First-principles data

cubic TaZrSr$_{2}$O$_{6}$ (space group Fm-3m)
functional: DFT (r2SCAN)
density: 6.597 g cm⁻³
average nearest-neighbour interatomic distance: 2.187 Å
a: 8.179 Å
Sr–neighbour distance averaged over the 12 closest atoms: 2.892 Å

triclinic IrScLu$_{5}$O$_{12}$ (space group P1)
functional: DFT (PBEsol)
enthalpy of formation: -3.01 eV per atom

cubic CoMo$_{15}$ (space group Pm-3m), point defect V$_{\mathrm{Mo}}$[0] (site 2 of 4), 32-atom cell
functional: DFT (r2SCAN)
D(E) averaged from about 0.4 eV below to about 0.4 eV above E$_{F}$: 0.739 states/eV per atom
spin polarisation in the vicinity of the Fermi level: 6.35 %
largest on-site spin moment: 1.834 μB

orthorhombic Cd$_{5}$S$_{3}$Se$_{2}$ (space group Immm), point defect P$_{\mathrm{S}}$ (site 1 of 2), 1 in 9
functional: DFT (PBEsol)
remark: doubtful: it relaxed to a cell whose proportions differ from the given one's by over 8%
D(E) averaged from about 0.4 eV below to about 0.4 eV above E$_{F}$: 0.320 states/eV per atom

cubic SnPtHf$_{6}$ (space group Pm-3), point defect Au$_{\mathrm{Pt}}$, 1 in 4
functional: optB88-vdW
D(E) averaged from about 0.4 eV below to about 0.4 eV above E$_{F}$: 0.930 states/eV per atom

rhombohedral B$_{5}$SbAs$_{4}$ (11-20) (space group R3m), 6.9 Å film
functional: DFT (r2SCAN)
conduction band minimum below the vacuum level: 4.68 eV

tetragonal GaCuY$_{2}$ (110) (space group P4/mmm), 4.9 Å film
functional: DFT (LDA)
WF: 3.43 eV

orthorhombic K$_{2}$CsBr$_{3}$ (space group Immm), point defect Cs$_{\mathrm{K}}$[0], 30-atom cell, from the pure elements
functional: r2SCAN+D4
defect formation enthalpy ΔH$_{f}$: -0.05 eV

monoclinic W$_{2}$TaS$_{3}$Se$_{3}$ (space group Cm), 2D form, 3 layers
functional: r2SCAN+D3(BJ)
average nearest-neighbour interatomic distance: 2.454 Å
separation of the outermost nuclei along the surface normal: 15.68 Å
mean spacing of neighbouring layers: 6.226 Å

monoclinic Ag$_{3}$Au$_{2}$ (001) (space group C2/m), 9.1 Å film
functional: MS1
remark: doubtful: it includes the strain energy of another functional's geometry
surface energy: 1.07 J m-2

ZnAu$_{2}$Ni, slab cut parallel to the (110) plane, about 8 Å thick, with Ag for the outermost Au
functional: DFT (r2SCAN)
WF: 4.51 eV

Te4O9 (space group R-3), Sb substituting for Te (6-fold site), 1 in 8
functional: r2SCAN+D3(BJ)
a: 9.338 Å
lattice parameter c: 14.33 Å
average distance from the impurity site to the 6 nearest atoms: 1.978 Å
per-atom volume change ΔV/V$_{0}$: -0.583 %

monoclinic MoNbS$_{2}$Se$_{2}$ (space group Cm)
functional: HSE06+D3(BJ)
D(E) averaged from about 0.2 eV below to about 0.2 eV above E$_{F}$: 0.341 states/eV per atom

tetragonal InAu$_{2}$Lu$_{2}$ (100) (space group P4/mbm), 11.6 Å film
functional: hybrid DFT (HSE06)
computed band gap: 0.00 eV

CoIr$_{4}$Ru$_{4}$, slab cut parallel to the (100) plane, about 8 Å thick (on the ordered crystal's own axes)
functional: DFT (r2SCAN)
D(E) averaged from about 0.2 eV below to about 0.2 eV above E$_{F}$: 1.145 states/eV per atom
spin polarisation in the vicinity of the Fermi level: -10.54 %
largest on-site spin moment: 1.785 μB

tetragonal Sn$_{2}$GeSi (110) (space group I-42d), 8.6 Å film, hydrogen-capped
functional: DFT (r2SCAN)
computed smallest direct gap: 1.396 eV

orthorhombic CuAg$_{2}$Co (space group Pmm2)
functional: DFT (r2SCAN)
a: 2.689 Å
lattice parameter b: 4.517 Å
lattice parameter c: 4.794 Å

cubic PdMoTi$_{2}$ (110) (space group Fm-3m), 6.6 Å film
functional: DFT (PBEsol)
surface energy: 2.46 J m-2

monoclinic InTlSc$_{2}$Se$_{4}$ (space group P2/m)
functional: DFT (r2SCAN)
V/N: 25.8 Å3/atom

monoclinic TiHfGe$_{4}$ (space group C2/m)
functional: PET-OMat-S (machine-learned potential)
bulk elastic modulus: 104 GPa

cubic CuMgP (110) (space group F-43m), 4.1 Å film
functional: PET-OMat-S (machine-learned potential)
surface energy: 0.65 J m-2

GaAl3BAs5 (space group R3m)
functional: PET-OMAD-S+D3(BJ) (machine-learned potential)
polycrystalline shear modulus in the Voigt-Reuss-Hill approximation: 39.52 GPa
Young's modulus (Voigt–Reuss–Hill average): 101.8 GPa
single-crystal elastic constant C11: 135.7 GPa
single-crystal elastic constant C12: 53.51 GPa
single-crystal elastic constant C13: 43.99 GPa
single-crystal elastic constant C33: 166.2 GPa

ScSbO4 (space group P21/c), (001) surface, 13.2 Å film
functional: HISS
computed band gap: 4.79 eV

hexagonal LaH$_{3}$O$_{3}$ (space group P6$_{3}$/m)
functional: hybrid DFT (HSE06)
V/N: 10.3 Å3/atom

Sr2Mg2Zn3CuSi4 (space group Cm)
functional: DFT (PBEsol)
density: 4.331 g cm⁻³
average nearest-neighbour interatomic distance: 2.593 Å
a: 16.76 Å
lattice parameter b: 4.175 Å
lattice parameter c: 7.238 Å
cell angle beta (conventional cell): 115.6 deg

monoclinic Sn$_{2}$TaS$_{4}$Se$_{2}$ (space group Cm), 2D form, 1 layer
functional: rVV10
enthalpy of formation: -0.50 eV per atom

orthorhombic AlGa$_{5}$P$_{2}$As$_{4}$ (space group Pmm2), point defect V$_{\mathrm{P}}$[0] (site 1 of 2), 24-atom cell, from the pure elements
functional: PET-OMAD-S+D3(BJ) (machine-learned potential)
defect formation enthalpy ΔH$_{f}$: 2.75 eV

double perovskite Sr2AlTaO6 (space group Fm-3m), Au substituting for Ta, 1 in 4
functional: hybrid DFT (HSE06)
computed largest gap near E$_{F}$: 3.272 eV
computed energy of the lowest unoccupied state relative to the highest occupied state: 3.272 eV

zinc-blende ZnO, point defect Pt$_{\mathrm{Zn}}$, 1 in 16
functional: mTASK
remark: doubtful
net spin magnetic moment per cell: 2.031 μB

cubic IrKCs$_{2}$F$_{6}$ (space group Fm-3m), point defect Pb$_{\mathrm{Ir}}$, 1 in 4
functional: DFT (PBEsol)
remark: doubtful: this method may have relaxed the cell to another structure than the given one
largest on-site spin moment: 0.228 μB

tetragonal In$_{7}$Sr$_{2}$Ge (space group P-4m2), point defect Sr$_{\mathrm{i}}$[0], 30-atom cell, from the pure elements
functional: hybrid DFT (HSE06)
remark: doubtful: it includes the strain energy of another functional's geometry
defect formation enthalpy ΔH$_{f}$: 2.85 eV

tetragonal titanium(IV) sulfide (space group I4$_{1}$/amd), point defect Te$_{\mathrm{Ti}}$, 1 in 8
functional: r2SCAN+D3(BJ)+SOC
ΔE$_{sub}$: 4.87 eV